First-principles data

When the (101) surface plane of tetragonal InCa₄Sb (space group P4/mmm) (12.9 Å film) is calculated with r2SCAN, the surface energy is 0.48 J/m².
When the (110) surface plane of cubic SnNi₂Zr (space group Fm3̄m) (6.6 Å film) is calculated with PBEsol, the surface energy is 1.70 J/m².
When titanium incorporated on the tantalum sublattice (site 1 of 4) in monoclinic MoNb₂Ta₅C₈ (space group C2/m) (1 in 10) is calculated with r2SCAN+D3(BJ), the substitution energy is -0.99 eV.
When Co3PdPtNi3 (space group Fmmm) is calculated with OFR2, the net moment is 1.06 μB per atom.